When the reaction O-H* + Ru(EtCp)(NC4H4) → O-Ru(EtCp)* + pyrrole (Ru(EtCp)(NC4H4) = (ethylcyclopentadienyl)(pyrrolyl)ruthenium) at a full inhibitor layer of acetic acid (bound by AcOH + OH* → C2H3O2* + H2O; 3.4 per nm²) on a-SiO2 with an OH site density of 4.1 sites/nm² (in-plane cell area 1.45 nm²) is calculated with HSE06-D3(BJ)//r2SCAN+rVV10 (remark: not checked against measurements; from a constrained structure, not a true saddle; one patch of a glass that a learned potential made; the slab has a lower form), the ETS relative to the separated reactants is 1.87 eV, the activation barrier relative to the adsorbed state is 2.63 eV and the ΔE‡ shift of the TS level by the inhibitor (inhibited − uninhibited, best site on each) is 2.27 eV.